{"compound": "K2PtCl4", "space_group": "P4/mmm", "method": "r²SCAN", "static permittivity": 4.9}
{"compound": "BaZn2Al2", "space_group": "I4/mmm", "method": "GGA-PBEsol", "phonon-limited resistivity at 300 K [μΩ cm]": 18.4}
{"compound": "Cu4Te4I", "space_group": "Immm", "method": "r2SCAN+rVV10", "width of the hyperbolic range of photon energy [eV]": 1.52, "chroma C*": 16, "lightness L*": 69, "redness a*": -1, "yellowness b*": 16, "least plasma energy over polarisations [eV]": 0.54}
{"compound": "ordered Mg0.5Cd0.5Rh", "space_group": "Fm-3m", "method": "GGA-PBEsol", "energy of formation [eV/atom]": -0.22}